a-InGaZnO₄ at a low density of 5.53 g/cm³, O atom (bonded to 1 In and 3 Zn; 3.95 Å from the defect) at an O vacancy (charge 0; the missing O was bonded to 1 Ga and 2 Zn; nearest metals Zn at 1.7 Å, Ga at 1.9 Å, Zn at 2.5 Å, Zn at 3.3 Å and Ga at 3.8 Å) by DFT-r2SCAN (remark: not checked against measurements; a learned potential made the glass; it may ionize in a larger cell; with the core hole its sign may differ) → initial-state O 1s binding-energy shift (relative to its element's mean in the defect-free film) -0.03 eV, initial-state O 1s binding-energy shift (relative to the same atom without the defect) -0.03 eV